DFT results

rhombohedral Ca1 N2 Sc1 Tl1 in R3m, (11-20) surface plane, 6.8-Å-thick slab; DFT-PBEsol; ionization potential 3.75 eV
AgCl, (001) film, about 11 Å thick, with Na for the outermost Ag; DFT-PBEsol; ionization potential 4.61 eV
monoclinic Ge3 Sn1 in P2$_1$/m, (010) surface plane, slab thickness 4.1 Å, H-passivated; DFT-PBEsol; ionization potential 5.34 eV
rhombohedral Mg1 N2 Sn1 in R3m, (11-20) surface plane, 6.8-Å-thick slab; DFT-HSE06; ionization potential 5.83 eV